Computed values

Q: What does r²SCAN give for the fcc Cu Σ11 (332)[1-10] symmetric tilt GB with Si at the boundary (substitutional solute on the Cu site, 0.83 atoms nm⁻²)?
A: The shortest Si-Cu distance is 2.33 Å, the Bader charge of the Si solute is 0.18 e and the expansion normal to the boundary, relative to the clean one is -0.01 Å.